bare Ru(10-10), reaction H2 → H* + H*, 0.92 nm² cell
functional: optB88-vdW//r2SCAN+rVV10
remark: not checked against measurements; its electronic state is in doubt; r2SCAN+rVV10's magnetism here may be an artefact
reaction energy (from the separated reactants to the adsorbed products): -1.02 eV

MoCl5 on H-precovered Mo(110) (10.7 H/nm²), simulation cell of 1.12 nm² in the surface plane
functional: RPBE//rev-vdW-DF2
remark: the same calculation in rev-vdW-DF2 missed its lab check on clean surfaces; the layer rearranges into a higher form than its reference, and a lower one may exist; an adsorbed state may be short-lived; it may split as it lands; a ligand has nearly left the adsorbed molecule
adsorption energy (negative if bound): -2.41 eV
change in adsorption energy from the clean surface (positive if weaker): 1.67 eV

N3≡Al• dangling bond near the Si3N4/polar Al0.25Ga0.75N interfaces, 0.7 Å into the Al0.25Ga0.75N from interface 1, the metal face, (0001), of Al0.25Ga0.75N against Si3N4, total charge 0, reaction: Al• + H2 → Al-H + H
functional: DFT-r2SCAN
remark: one path at one site in one model; the H2 is bound to the site; the released atom ends up bonded, not free; not checked against measurements
energy of the initial state relative to the neutral dangling bond alone and H2 in the gas: 0.51 eV
energy of the transition state relative to the neutral dangling bond alone and H2 in the gas: 1.01 eV
energy of the final state relative to the neutral dangling bond alone and H2 in the gas: -0.21 eV
reaction energy from separated reactants to separated products: 1.02 eV

methylated amorphous SiO2 (a model of SiOCH), with 2.8 Si-CH3 and 1.4 OH per nm², reaction AsH3 → AsH2* + H* (with the H going to the surface's O, opening one of the surface's Si-O bonds), 1.45 nm² cell
functional: ωB97M-V//r2SCAN+rVV10
remark: r2SCAN+rVV10 missed its lab check on barriers; a lower path may exist; one patch of a glass that a learned potential made; the slab may have a lower form
activation barrier (from the adsorbed state): 2.81 eV
transition-state energy (relative to the separated reactants): 2.41 eV

amorphous Al2O3 with 7.2 OH per nm², inhibitor layer of acetylacetone (enol) (bound by Hacac + OH* → C5H7O2* + H2O), 1.11 nm² cell
functional: HSE06-D3(BJ)//r2SCAN+rVV10
remark: r2SCAN+rVV10 missed its lab check on layers' densities and losses; one patch of a glass that a learned potential made; the slab has a lower form
reaction energy per added molecule (from 0 to 0.9 per nm²): -0.71 eV
reaction energy per added molecule (from 0.9 to 1.8 per nm²): -0.64 eV
reaction energy per added molecule (from 1.8 to 2.7 per nm²): -0.01 eV
reaction energy per added molecule (from 2.7 to 3.6 per nm²): 0.13 eV
reaction energy per added molecule (from 3.6 to 4.5 per nm²): 1.17 eV

the gas-phase dissociative electron attachment e⁻ + NiBr(NH2) → Ni(NH2) + Br⁻
functional: ωB97M-V//ωB97X-D3(BJ)
remark: not checked against measurements
thermochemical threshold energy at 0 K: 0.32 eV

clean Ir(111), ordered monolayer of the thiol C8H18S (R-SH → RS* + ½ H2, R = octyl), Γ = 3.93 molecules nm⁻², 1/cell
functional: r2SCAN+rVV10 on rev-vdW-DF2 geometries
remark: not checked against measurements
work function of the uncoated surface: 5.63 eV

a-In-Ga-O (In:Ga = 1:5) containing an O_i defect, at a site where it rests at charge 0 as a peroxide ion, with O bonded to Ga at 1.97 Å, Ga at 2.01 Å, and O bonded to Ga at 1.95 Å, In at 2.23 Å, Fermi level at the conduction band minimum, against ½O2
functional: DD-PBE0
remark: a learned potential made the glass; not checked against measurements, and a related check on crystals missed; a single hole may be bound too weakly; one site in one model
formation energy (charge -1): -0.15 eV

Σ67 (337)[1-10] symmetric tilt grain boundary in rock-salt TaC
functional: LAK + Landauer transport
remark: the same calculation in r2SCAN missed its lab check on pure metals' clean boundaries
specific resistance: 1.80 fΩ m²
mean electron reflection probability: 66.4 %
Landauer conductance per area: 0.3694 ×10¹⁵ S/m²

LaRhSi3 [I4mm], r²SCAN geometry
functional: PBEsol + Boltzmann transport with a constant mean free path
remark: not checked against measurements
transverse orbital magnetoresistance Δρ/ρ (averaged over three axes, with field times mean free path at 100 T nm): 0.95 %
transverse orbital magnetoresistance Δρ/ρ (averaged over three axes, with field times mean free path at 1000 T nm): 33 %
longitudinal orbital magnetoresistance Δρ/ρ (averaged over three axes, with field times mean free path at 100 T nm): 0.38 %
longitudinal orbital magnetoresistance Δρ/ρ (averaged over three axes, with field times mean free path at 1000 T nm): 12 %

Si [Fd-3m], recoiling Si atom, bonded to 4 Si, 144-atom cell at 0 K, kicked along [-0.6 1 -0.49], 18° from pointing at a bonded neighbour, on a line that passes 0.7 Å from the Si atom 2.2 Å ahead, one trajectory after a recoil of 14.3 eV
functional: r2SCAN molecular dynamics
distance of the struck atom from its site (at 37.55 fs): 1.36 Å
distance of the struck atom from its site (at 55.81 fs): 1.37 Å

gaseous ZnMe(NMe2), name: (dimethylamido)(methyl)zinc
functional: ωB97M-V//ωB97X-D3(BJ)
remark: not checked against measurements
vertical ionization energy: 7.54 eV

aqueous conversion of [Ni(C3H2O4)2(H2O)2]²⁻ (octahedral, triplet, ligand bound by 4 carboxyl O) to [Ni(C3H2O4)2(H2O)3]²⁻ (octahedral, triplet, ligand bound by 3 carboxyl O), balanced by liquid water; ligand, in any protonation state: malonate
functional: ωB97M-V/SMD//B3LYP-D4 with no outer waters
remark: not checked against measurements
standard Gibbs energy change at 25 °C: 24.0 kJ/mol

Sc + Rb system (two neutral atoms in free space), unrestricted formalism, lowest electronic state obtained
functional: scalar-relativistic MP2
remark: unlike r2SCAN's
net number of unpaired spins (0.9 Å apart): 2
net number of unpaired spins (1 Å apart): 0.00
net number of unpaired spins (1.1 Å apart): 4
net number of unpaired spins (1.2 Å apart): 2

amorphous In-Zn-O with In:Zn = 1:5, O atom (bonded to 4 Zn; 3.17 Å from the defect) at an O vacancy holding one H (charge -1; as H on metal; the missing O was bonded to 4 Zn; nearest metals Zn at 1.8 Å, Zn at 1.9 Å, Zn at 2.1 Å, Zn at 2.7 Å and Zn at 3.1 Å)
functional: LAK on r2SCAN geometries
remark: such values missed their lab check; a learned potential made the glass; it may ionize in a larger cell; metals trap two of the electrons, and in HSE06 such forms are almost never as stable as charge +1; the sign means little, as η is near 1
quadrupole coupling C_Q of ¹⁷O: -1.93 MHz

A15 Nb3Bi, r²SCAN geometry
functional: DFT-r2SCAN
product ρλ of resistivity and mean free path (constant mean free path): 35.8 ×10⁻¹⁶ Ω m²

gaseous CH2FCH2, name: 2-fluoroethyl radical
functional: ωB97M-V//ωB97X-D3(BJ)
C 2p share of the orbital emptied by vertical ionization: 87 %
H 1s share of the orbital emptied by vertical ionization: 10 %
root-mean-square radius of the orbital emptied by vertical ionization: 1.3 Å

hydroxylated monoclinic ZrO2(-111), with 4.5 bridging OH per nm², reaction O-H* + Mo(C6H6)2 → O-Mo(C6H6)(C6H6·H)*, 1.33 nm² cell
functional: rev-vdW-DF2//r2SCAN+rVV10
remark: not checked against measurements; a structure isn't fully relaxed
reaction energy (from the separated reactants to the adsorbed products): 0.09 eV

monoclinic hafnium oxide, Al_i
functional: DFT-r2SCAN
Bader charge of the Al atom (defect charge +3): 2.56 e
Bader charge of the Al atom (defect charge +1): 1.70 e

clean Rh(111), surface Rh atom (bonded to H and 9 Rh, and to C of the adsorbate; level with the adsorbate-free surface's top heavy atom; one of 2 alike) beside reacted GaEt3 (split into C2H5Ga (on Rh) and 2 × C2H5 (on Rh)), adsorbed at a surface density of 1.01 × 10¹⁴ per cm²
functional: RPBE ΔSCF on r2SCAN+rVV10 geometries
remark: its lab check passed, but had no case like this; other products may be lower
core-level Rh 3d5/2 binding energy (from the Fermi level, calibrated to one measured line): 306.96 eV
core-level Rh 3d5/2 binding-energy shift (relative to the substrate's own line): -0.26 eV

GaAs:S (F-43m, [S] = 1.4×10²¹ cm⁻³, 6.25% of the As sublattice), regularly spaced neutral dopants, constrained to the pristine r2SCAN cell, no SO coupling
functional: LAK on r2SCAN geometries
remark: not checked against measurements
Fermi level above the conduction band edge (undoped host with as many electrons in rigid bands): 0.701 eV
density of states at the Fermi level (undoped host with as many electrons in rigid bands): 8.1e+21 per eV per cm³

gas-phase electron-impact dissociative ionization e + FCO → CO⁺ + F + 2e
functional: ωB97M-V//ωB97X-D3(BJ)
remark: not checked against measurements
thermochemical threshold energy at 0 K: 15.68 eV

reaction Co(iPr-dad)2(g) + SiH3CH3(g) → CoSi(s) + 2 CH3CH(CH3)NCCHNC(CH3)CH3(g) + 1/2 C2H4(g) + 4 H2(g), iPr-dad: 1,4-diisopropyl-1,4-diazabutadiene
functional: optB88-vdW//rev-vdW-DF2
remark: this method missed its lab check, putting depositions too far uphill
electronic reaction energy: 3.58 eV
reaction free energy with each gas at 1 bar (200 °C): -0.28 eV
reaction free energy with each gas at 1 bar (300 °C): -0.94 eV
reaction free energy with each gas at 1 bar (400 °C): -1.61 eV

(1 1 1)-oriented CuAl surface [C2/m], outer planes as cut: Cu2/Al/Al/Cu at depths of 0.0/0.3/0.4/1.1 Å, axes: 12.1 × 4.1 × 6.9 Å
functional: RPBE//rev-vdW-DF2
remark: not checked against measurements
work function: 4.33 eV